IrSn/6H-SiC (000-1) contact by r²SCAN => γ_int 1.24 J m-2
CrP2/GaN (0001) contact by r²SCAN => γ_int 1.71 J m-2
Ni3Si/Si (001) contact, with segregated Be by r²SCAN => γ_int 0.66 J m-2
Pd2Ge/Ga2AsSb (001) contact by r²SCAN => γ_int 0.40 J m-2
TiTe/4H-SiC (0001) contact by r²SCAN => γ_int 1.50 J m-2
ZrRu/GaN (10-10) contact by r²SCAN => γ_int 0.81 J m-2
NbPd3/AlAs (001) contact by r²SCAN => γ_int 0.40 J m-2
Cu2As on ZnO(000-1) by r²SCAN => γ_int 0.87 J m-2
TiCu on GaN(000-1) by r²SCAN => γ_int -0.51 J m-2
IrSn2/CdSe (000-1) contact by r²SCAN => γ_int 0.50 J m-2
Ni3Sb on AlN(0001) by r²SCAN => γ_int 1.93 J m-2
α-FeSi2/Si (111) contact, with segregated Sb by r²SCAN => γ_int 1.41 J m-2
V3Si/InAlAs2 (001) contact by r²SCAN => γ_int 1.21 J m-2
Na/Cd2SeTe (110) contact by r²SCAN => γ_int -3.20 J m-2
Sc2Sb/Ge (001) contact by r²SCAN => γ_int -0.39 J m-2
LaGe/diamond (110) contact by r²SCAN => γ_int 3.68 J m-2